When monoclinic Ca2ZnH3O3F3 in Cm is calculated with WC (remark: doubtful: it includes the strain energy of another functional's geometry), the energy of mixing from CaHOF and ZnHOF in the R3m structure is 4.332 meV/atom.
We ran HSE on monoclinic CaZn2H3O3F3 in Cm (remark: doubtful: it includes the strain energy of another functional's geometry) and found that its energy of mixing from CaHOF and ZnHOF in the R3m structure is 6.248 meV/atom.